At the PBEsol+DMFT level, MgPd2O3 (C2/m) shows a max. long-lived d moment (PM state) of 1.378 μB and a highest instantaneous on-site magnetic moment of the d electrons of 1.595 μB.